DFT results

With HSE06 on r²SCAN+rVV10 geometries, we obtain for polar orthorhombic Hf₀.₅Zr₀.₅O₂ whose cation sites are 6.25% Y and 3.12% Ge, with 1.56% of the O sites vacant to compensate (stress-free, one quasi-random Zr15Hf14Y2GeO63 cell, uniform polarization reversal with oxygen crossing the cation planes, through Pbcm) a computed bandgap energy (at the transition state) of 5.02 eV. Calculations on interstitial O in amorphous InGaZnO4 of low density (4.75 g/cm³) (at a site where it rests at charge 0 as a peroxide ion, with O bonded to Ga at 1.90 Å, In at 2.28 Å, and O bonded to Zn at 2.15 Å, In at 2.25 Å, In at 2.26 Å) with HSE06 (relaxed in HSE06) (remark: a learned potential made the glass; not checked against measurements, and a related check on crystals missed; one site in one model; includes a lasting rearrangement of the glass) yield an effective electron–electron correlation energy U of -0.78 eV. Calculations on Ge on Si's site next to Ge on Si's site in alpha-quartz SiO2 [P3221] (charge -1, spin 1/2, about C1 symmetry, nucleus: Ge with 4 O at 1.72 to 1.75 Å, part of the defect, 2.87 Å from the atom with the most spin) with DD-PBE0 on HSE06 geometries (remark: this charge is never the stable one) yield a germanium-73 quadrupole coupling constant (QCC) of 42.5 MHz and a local spin population from Voronoi analysis of 0.020 electrons. With HISS, we obtain for a peroxide defect formed by hole self-trapping (charge state +2) in amorphous In-Ga-Zn-O (In:Ga:Zn = 5:1:3) (on atoms within a few Å of an O site at the top of the valence band, originally bonded to Zn at 1.98 Å, Ga at 1.99 Å, Zn at 2.16 Å, In at 2.16 Å, Fermi level at the conduction band minimum, against the perfect film) (remark: a learned potential made the glass; not checked against measurements, and a related check on crystals missed; one site in one model) a defect formation energy, q = +2 of 3.23 eV. Calculations on the reaction Ta(NMe2)5 → C10H29N5Ta* + H* (by C-H scission; Ta(NMe2)5 = pentakis(dimethylamido)tantalum) at a full inhibitor layer of butanethiol (bound by BuSH → C4H9S* + ½ H2; 6.1 per nm²) on bare Cu(111) slab (1.48 nm² cell) with optB88-vdW//r²SCAN+rVV10 (remark: not checked against measurements; a surface atom is drawn up, over an unknown barrier; from a constrained structure, not a true saddle) yield an apparent activation energy relative to the separated reactants of 4.14 eV, a ΔE‡ (from the adsorbed state) of 4.88 eV and a change in transition-state energy due to the inhibitor (inhibited − uninhibited, most favorable site on each) of 4.73 eV. With transition-state theory on RPBE//r²SCAN+rVV10, we obtain for the etch step *MoOF3 + *F → MoOF4(g) (the Mo is an adatom, and takes F from the terrace) on Mo(110) bearing 8.0 terrace F per nm² (1.12 nm² cell) (remark: not checked against measurements; a higher saddle may lie on the way; the products lie above the transition state; the reference surface isn't in its lowest form) a log10 of the rate constant of the barrier-crossing step at 25 °C, with k in s⁻¹ of -4.8, a log10 of the rate constant of the barrier-crossing step at 250 °C, with k in s⁻¹ of 2.5 and a log10 of the rate constant of the barrier-crossing step at 600 °C, with k in s⁻¹ of 6.4. Calculations on MoCl5 adsorbed on a-Al₂O₃ with an OH site density of 7.2 sites/nm² (1.11 nm² cell) with r²SCAN+rVV10 (remark: includes a rearrangement of the surface; one patch of a glass that a learned potential made; the reference surface relaxed to a lower form; the slab has a lower form) yield a nearest-neighbor distance from the molecule's Mo to surface O of 1.84 Å, a nearest-neighbor distance from the molecule's Cl to surface Al of 2.63 Å, a nearest-neighbor distance from the molecule's Cl to surface H of 2.31 Å, a Δd_max(Mo–Cl)/d_0 upon adsorption of 9 % and a q_Bader of the adsorbed molecule of -0.50 e. Calculations on an O atom (of a hydroxyl; neighbours Zn at 1.99 Å (which has 4 O), Zn at 2.02 Å (4 O), Zn at 2.14 Å (4 O); H at 0.966 Å; 0.97 Å from the defect) at interstitial H (charge -1; as a hydroxyl; nearest metals Zn at 2.5 Å, Zn at 2.5 Å, Zn at 2.5 Å, Ga at 3.2 Å and Ga at 3.2 Å) in amorphous In-Ga-Zn oxide (In:Ga:Zn = 1:2:1) with HSE06 on r²SCAN geometries (remark: such values missed their lab check; a learned potential made the glass; metals trap two of the electrons, and in HSE06 such forms are almost never as stable as charge +1; includes a lasting rearrangement of the glass) yield an oxygen-17 quadrupolar coupling C_Q of -6.46 MHz and an EFG asymmetry parameter η of 0.22. With scalar-relativistic MP2, we obtain for the fluorine–thallium neutral-atom pair in isolation (lowest electronic state found, classical scattering by the repulsive part of the potential, by centre-of-mass energy) (remark: not checked against measurements) a momentum-transfer cross section at 100 eV of 3.47 Å², a momentum-transfer cross section at 300 eV of 2.10 Å², a momentum-transfer cross section at 1000 eV of 1.08 Å² and a momentum-transfer cross section at 3000 eV of 0.528 Å². Calculations on CH₃CH(CH₂)CH₃(ads) → CH₃CH(CH)CH₃(ads) + H(ads) on Al-terminated γ-TiAl(110) with optB88-vdW//rev-vdW-DF2 (remark: not checked against measurements) yield a surface reaction energy ΔE, each adsorbate in its own cell of -0.39 eV. Calculations on initially bare Ge(100), with buckled dimers (p(2×2)), after adsorbing 6.3 Cl per nm² (1.28 nm² cell) with r²SCAN+rVV10 yield a no. of broken back bonds (whole cell) of 0.0. With PBEsol ΔSCF on r²SCAN+rVV10 geometries, we obtain for a Cl atom (bonded to 3 W of the surface; one of 3 alike) of reacted SiCl4 (split into ClSi (on W) and 3 × Cl (on W)) on W(110) (clean surface) (coverage 0.88 per nm²) (remark: not checked against measurements; other products may be lower) a Cl 2p3/2 CLS vs. Si-bonded Cl in gas-phase SiCl₄ (WF of the adsorbate-free surface added) of -2.16 eV. With r²SCAN with half a core hole, we obtain for an O atom (of a hydroxyl; neighbours Ga at 1.90 Å (which has 4 O), Ga at 2.15 Å (5 O); H at 0.970 Å; 0.97 Å from the defect) at interstitial H (charge +1; as a hydroxyl; nearest metals Ga at 2.4 Å, Ga at 2.6 Å, Ga at 2.6 Å, Ga at 3.1 Å and Ga at 3.4 Å) in amorphous Ga₂O₃ (a-Ga₂O₃) (remark: such values missed their lab check; a learned potential made the glass; includes a lasting rearrangement of the glass) an E_onset(with defect) − E_onset(without defect) for the same atom's O K-edge absorption of 1.97 eV and a change in oxygen K-edge X-ray absorption centroid energy from that of the same atom without the defect of 0.80 eV. Calculations on the reaction HBpin → C6H12BO2* + H* (by C-H scission; HBpin = pinacolborane) on bare Ru(0001) slab (1.01 nm² cell, gas at 10 Pa) with transition-state theory on r²SCAN+rVV10 (remark: this method missed its lab check on sticking probabilities; other bonds change too; with estimated vibrations) yield a log10 of the site-normalized net reaction rate in s⁻¹ at 150 °C, with competing channels neglected of 4.4, a log10 of the site-normalized net reaction rate in s⁻¹ at 250 °C, with competing channels neglected of 4.3, a log10 of the site-normalized net reaction rate in s⁻¹ at 350 °C, with competing channels neglected of 4.3 and a log10 of the site-normalized net reaction rate in s⁻¹ at 450 °C, with competing channels neglected of 4.2. With rev-vdW-DF2, we obtain for the band of the O-H stretch of OH bonded to Hf (one mode per cell) at the reacting site before the step OH* + aniline → NHPh* + H2O on hydroxylated m-HfO₂(-111) with 2.3 terminal and 2.3 bridging OH groups per nm² (1.3 nm² cell) (remark: not checked against measurements) an I_IR per cell (E ⊥ surface) of 12 km/mol. With HSE06 on r²SCAN geometries, we obtain for a Zn atom (neighbours O at 1.88, 1.89 and 1.89 Å; nearest metal In at 3.08 Å; 2.48 Å from the defect) at an O vacancy (charge +1; the missing O was bonded to 1 In and 3 Zn; nearest metals In at 2.0 Å, Zn at 2.4 Å, Zn at 2.5 Å, Zn at 2.7 Å and Zn at 3.7 Å) in In-Ga-Zn oxide (amorphous, 5:1:6 metal atomic ratio) (remark: a learned potential made the glass; this form is never the stable one in HSE06) a site-projected s spin magnetisation (PAW sphere) of -0.001 electrons, a p component of the local spin magnetization in the PAW sphere of 0.003 electrons and a local d spin magnetization in the PAW sphere of 0.006 electrons. With a collision-limit estimate on r²SCAN-D4//PBE0-D3(BJ), we obtain for the gas-phase reaction RuCp(SiH3)(CO)2 → RuCp(SiH3)(CO) + CO (remark: not checked against measurements) a log10(k∞,max/s⁻¹) at 200 °C of -5.1, a log10(k∞,max/s⁻¹) at 300 °C of -1.0 and a log10(k∞,max/s⁻¹) at 400 °C of 1.8. With r2SCAN, we obtain for wurtzite GaN containing 16.7 at.% lutetium relative to total cations ((0001) film at +1% biaxial strain, one quasi-random Ga40Lu8N48 cell, single domain) (remark: not checked against measurements) a piezoelectric coefficient e33 of 1.41 C m⁻², a piezoelectric coefficient e31 of -0.43 C m⁻², a piezoelectric coefficient e15 of -0.22 C m⁻² and an effective piezoelectric stress coefficient e31,f of a clamped film of -0.98 C m⁻². Calculations on a Ga atom (bonded to 5 O at 1.84 to 2.10 Å) in In-Ga-Zn oxide (amorphous, 3:1:2 metal atomic ratio) (defect-free, quenched sample 2) with LAK on r²SCAN geometries (remark: such values missed their lab check; a learned potential made the glass) yield a gallium-71 quadrupolar coupling C_Q of 12.5 MHz. Calculations on gaseous GaH2(NMe2) (name: (dimethylamido)dihydridogallium) with ωB97M-V//ωB97X-D3(BJ) yield a ΔE_relax (cation, neutral geometry → cation geometry) of -0.38 eV. With RPBE on r²SCAN geometries, we obtain for vacancy-mediated Mo diffusion in RuTi [Pm-3m] (on Ru's site, paired with a vacancy of Ru) (remark: not checked against measurements) a solute–vacancy binding enthalpy at 0 K (positive when the pair is bound) of -0.06 eV. With harmonic transition-state theory on optB88-vdW//rev-vdW-DF2, we obtain for the reaction Ti(CH3CH(CH3)O)2(NH)* + H* → Ti(CH3CH(CH3)O)(NH)* + CH3CH(CH3)OH* on N/Ti-terminated TiN(100) (remark: the same calculation in rev-vdW-DF2 missed its lab check on barriers; the saddle is only one stage's, and another may be higher; DFT didn't follow the whole path) a base-10 logarithm of the per-site forward rate constant in s⁻¹ at 200 °C and unit coverages of -6.0, a base-10 logarithm of the per-site forward rate constant in s⁻¹ at 300 °C and unit coverages of -2.8 and a base-10 logarithm of the per-site forward rate constant in s⁻¹ at 400 °C and unit coverages of -0.6. With LAK on r²SCAN geometries, we obtain for an O atom (bonded to 3 Ga; 3.08 Å from the defect) at an O vacancy (charge +2; the missing O was bonded to 1 In and 2 Ga; nearest metals Ga at 1.7 Å, Ga at 1.9 Å, In at 2.2 Å, In at 3.2 Å and Ga at 3.5 Å) in amorphous In-Ga oxide (In:Ga = 1:2) (remark: such values missed their lab check; a learned potential made the glass) an oxygen-17 quadrupolar coupling C_Q of 5.86 MHz. Calculations on PdAl [P213] (averaged over orientations, single crystal with fully diffuse surfaces) with r²SCAN + a Boltzmann size-effect model (remark: not checked against measurements; its bulk resistivity comes from a calculation that missed its lab check; leaves out conduction by topological surface states) yield a film resistivity ρ at t = 5 nm, T = 295 K of 30.4 μΩ cm, a film resistivity ρ at t = 10 nm, T = 295 K of 22.2 μΩ cm, a film resistivity ρ at t = 20 nm, T = 295 K of 17.6 μΩ cm and a film resistivity ρ at t = 50 nm, T = 295 K of 14.8 μΩ cm. With r²SCAN (VASP), we obtain for Ge_Si at the (111) intrinsic stacking fault in Si [Fd-3m] (charge 0) (remark: not checked against measurements) a segregation energy at the site closest to the fault plane (negative = bound) of -0.010 eV and a segregation energy at the lowest-energy site near the fault (negative = bound) of -0.012 eV. With transition-state theory on rev-vdW-DF2//r²SCAN+rVV10, we obtain for MoO2Cl2 adsorbed on a full inhibitor layer of butylamine (bound by BuNH2 → C4H11N*; 1.7 per nm²), less one molecule per cell, on a-Si₃N₄ with 4.3 NH₂/nm² and 4.3 NH/nm² (1.16 nm² cell) (remark: not checked against measurements; one patch of a glass that a learned potential made; the slab has a lower form; with estimated vibrations) an Arrhenius activation energy E_a,des for desorption of the intact molecule, T = 400 °C of 1.34 eV, a log10 of the molecular desorption rate constant in s⁻¹ at 250 °C of 4.4, a log10 of the molecular desorption rate constant in s⁻¹ at 400 °C of 7.3 and a log10 of the molecular desorption rate constant in s⁻¹ at 550 °C of 9.1. Calculations on HfMoGe [Pnma] (r2SCAN structure, axes b < a < c) with PBEsol + Boltzmann transport with a constant mean free path (remark: not checked against measurements) yield a three-axis-averaged transverse orbital Δρ/ρ(0) at Bℓ = 100 T nm (ℓ the mean free path) of 2.7 %, a three-axis-averaged transverse orbital Δρ/ρ(0) at Bℓ = 1000 T nm (ℓ the mean free path) of 71 %, a three-axis-averaged longitudinal orbital magnetoresistance at Bλ = 100 T·nm of 1.1 % and a three-axis-averaged longitudinal orbital magnetoresistance at Bλ = 1000 T·nm of 23 %. Calculations on gaseous GeH2Ph⁺ (singlet, cation of: dihydrido(phenyl)germanium) with ωB97X-D3(BJ) yield a zero point energy (ZPE) of 2.920 eV. Calculations on H₃PO₄-assisted hydrolysis of the Si–N bond in the silicon oxynitride cluster model Si(OSiH₃)(NH₂)₂-NHSiH₃ in aqueous solution (3 further explicit waters, etchant at 1 mol/L, associative path) with LC-ωPBE-D3(BJ)/SMD//B3LYP-D4 (remark: this method missed its lab check; the change with temperature is unreliable; probably overstates the barrier, as another protonated group would leave first; ωB97M-V's Si-N barriers are far below those from measured etch rates) yield a log10 of the per-bond transition state theory rate in s⁻¹ at 80 °C in 1 M etchant of -1.8 and a log10 of the per-bond transition state theory rate in s⁻¹ at 160 °C in 1 M etchant of 1.1. With DD-PBE0 on r²SCAN geometries, we obtain for a single interstitial Ru atom in a-Ta₂O₅ (charge +2, Fermi level at mid-gap, mean over cells' lowest sites) (remark: not checked against measurements; a learned potential made the glass) a solution energy referenced to the isolated Ru atom of -4.93 eV. Calculations on the gas-phase dissociative ionization e⁻ + GaMe2(OtBu) → GaMe2⁺ + OtBu + 2 e⁻ with ωB97M-V//ωB97X-D3(BJ) (remark: not checked against measurements) yield a thermodynamic energy threshold E_thr at 0 K of 9.99 eV. Calculations on breakdown of CF₃C(O)₂CHC(CF₃)O already adsorbed on rhodium (111) into CHC(CF₃)O* and CF₃C(O)O* with optB88-vdW//rev-vdW-DF2 (remark: the same calculation in rev-vdW-DF2 missed its lab check) yield an E_TS − E_IS, with the adsorbed reactant as initial state of 0.33 eV.